Calculated properties

Q: What does hybrid DFT (HSE06) give for vacant O site near the boundary between SiO2 and GaN(1-100) (z = 1.5 Å into a-SiO2 (z = 0 at interface 1), bonding neighbors: 2 Si) (remark: one site in one model; one charge is only metastable; the defect moves or rebonds away from this site; a nearby site is lower; a lower state of another sort isn't counted; this method missed its lab check)?
A: The +2/+1 CTL relative to the GaN VBM is 4.26 eV, the (+2/+1) charge transition level below the CBM of GaN is -1.05 eV, the (+2/+1) charge transition level above the VBM of amorphous SiO2 is 5.20 eV and the E_CBM(a-SiO2) − ε(+2/+1) is 2.27 eV.

Q: What does hybrid DFT (HSE06) give for a Ga vacancy with added 3 H near the interface of Al2O3 on GaN(0001) (3.4 Å into the GaN from interface 1, the Ga face, (0001), of GaN against Al2O3) (remark: one site in one model; a metastable level; includes a wider rearrangement of the stack; this method missed its lab check)?
A: The +1/0 CTL relative to the GaN VBM is 0.32 eV.

Task: estimate the TASK result for vacant O site near the boundary between HfO2 and GaN(0001) (3.5 Å deep in a-HfO2 on N-face GaN (000-1), interface 2, 4 Hf neighbours) (remark: one site in one model; a metastable level in HSE06; the same calculation in HSE06 missed its lab check).
Answer: +1/0 CTL relative to the GaN VBM 3.04 eV

Task: estimate the hybrid DFT (HSE06) result for a near-interface V_Al in a pseudomorphic Al0.25Ga0.75N/GaN(0001) heterostructure (Al0.25Ga0.75N side of interface 2, which is the N-polar (000-1) face of GaN, 6.1 Å in, 4 N nearest neighbours) (remark: one site in one model; a metastable level; the defect moves or rebonds away from this site; a broken-symmetry spin state; this method missed its lab check).
Answer: +2/+1 CTL relative to the GaN VBM 0.99 eV, (+2/+1) charge transition level below the CBM of GaN 2.22 eV, +2/+1 CTL relative to the Al0.25Ga0.75N VBM 1.26 eV and (+2/+1) charge transition level below the CBM of Al0.25Ga0.75N 2.45 eV

Q: What does hybrid DFT (HSE06) give for vacant O site near the boundary between Al2SiO5 and GaN(0001) (3.3 Å deep in amorphous Al2SiO5, from the N-face GaN(000-1) interface (no. 2), at a site with bonds to 1 Al and 1 Si) (remark: one site in one model; a metastable level; a nearby site is lower; a lower state of another sort isn't counted; this method missed its lab check)?
A: The +1/0 CTL relative to the GaN VBM is 1.89 eV, the (+1/0) charge transition level below the CBM of GaN is 1.32 eV, the (+1/0) charge transition level above the VBM of amorphous Al2SiO5 is 2.79 eV and the E_CBM(a-Al2SiO5) − ε(+1/0) is 2.93 eV.

Task: estimate the hybrid DFT (HSE06) result for an Al vacancy near the interface of pseudomorphic Al0.5Ga0.5N on GaN(0001) (1.0 Å into the Al0.5Ga0.5N from interface 2, the N face, (000-1), of GaN against Al0.5Ga0.5N, at a site bonded to 4 N) (remark: one site in one model; the defect moves or rebonds away from this site; not converged with the cell's size; this method missed its lab check).
Answer: +3/0 CTL relative to the GaN VBM 0.76 eV, (+3/0) charge transition level below the CBM of GaN 2.45 eV, +3/0 CTL relative to the Al0.5Ga0.5N VBM 1.13 eV and (+3/0) charge transition level below the CBM of Al0.5Ga0.5N 3.02 eV

Q: What does hybrid DFT (HSE06) give for a Si dangling bond (backed by three N) with Sb in place of the Si near the interface of Si3N4 on the polar faces of GaN (5.1 Å into the amorphous Si3N4 from interface 2, the N face, (000-1), of GaN against Si3N4) (remark: one site in one model; this method missed its lab check)?
A: The 0/-1 CTL relative to the GaN VBM is 2.62 eV.